Calculated properties

antimony replacing a dangling-bond silicon atom back-bonded to three oxygen atoms close to the interface of SiO2 with the polar surfaces of 4H-SiC, in a-SiO2 4.6 Å from interface 1, the Si-face 4H-SiC(0001)/a-SiO2 interface / HSE (remark: one site in one model; shallow levels aren't counted) / energetically favoured defect charge q throughout the energy gap of 4H-SiC: 0.00 e